{"compound": "ZrTa2C3", "space_group": "C2/m", "method": "SCAN", "remark": "doubtful: it includes the strain energy of another functional's geometry", "energy relative to the Immm ordering [meV per atom]": -11.86}